Task: estimate the HISS result for the (11-20) surface of InGa2AlP4 in P3m1 (9.8 Å film).
Answer: VBM depth below vacuum 6.16 eV

Task: estimate the HSE06 result for the (0 1 0) facet of monoclinic MgZn3SSe3 in Cm (8.0 Å film).
Answer: VBM depth below vacuum 6.64 eV

Q: What does HSE06+D3 give for a sheet of HgB2C8N8 in P-3m1 (1 layer)?
A: The VBM depth below vacuum is 10.69 eV.

Q: What does HSE06 give for the (11-20) facet of trigonal KCaBiI6 in P312 (3.9 Å film)?
A: The VBM depth below vacuum is 6.79 eV.

Task: estimate the r²SCAN+D3(BJ) result for an atomically thin sheet of trigonal BSe in P-3m1 (1 layer).
Answer: VBM depth below vacuum 5.88 eV

Q: What does LDA give for a sheet of SiBiTe3 in R-3 (3 layers)?
A: The VBM depth below vacuum is 5.03 eV.

Q: What does N12-SX give for an atomically thin sheet of trigonal InSbSe3 in P3m1 (1 layer) (remark: doubtful)?
A: The VBM depth below vacuum is 5.38 eV.

Q: What does HSE06+D3(BJ) give for an atomically thin sheet of triclinic SbBO3 in P-1 (4 layers)?
A: The VBM depth below vacuum is 6.49 eV.

Task: estimate the r2SCAN result for the (010) surface of Bi2Te2Se in P21/m (10.8 Å film) (remark: doubtful: the cell's symmetry or starting geometry may have kept it from a lower structure).
Answer: VBM depth below vacuum 5.29 eV

Task: estimate the HSE06+D3 result for a sheet of CaPS3 in R-3 (4 layers).
Answer: VBM depth below vacuum 7.51 eV

Task: estimate the HSE06 result for the (1 0 0) facet of orthorhombic Pb2SnSSe2 in Imm2 (8.4 Å film).
Answer: VBM depth below vacuum 4.77 eV

Q: What does r2SCAN give for the (11-20) facet of rhombohedral KN3 in R-3m (4.1 Å film)?
A: The VBM depth below vacuum is 5.31 eV.

Q: What does PBEsol give for the (001) surface of α-CsReO4 in I41/amd (7.3 Å film)?
A: The VBM depth below vacuum is 7.35 eV.

Task: estimate the r²SCAN+D3(BJ) result for an atomically thin sheet of orthorhombic At in Cmce (3 layers).
Answer: VBM depth below vacuum 5.82 eV

Q: What does PBEsol give for the (11-20) surface of Na2Li2SrP2 in R-3m (4.4 Å film)?
A: The VBM depth below vacuum is 2.86 eV.

Task: estimate the HSE06 result for the (100) surface of CaYAgS3 in P21/m (14.6 Å film).
Answer: VBM depth below vacuum 6.03 eV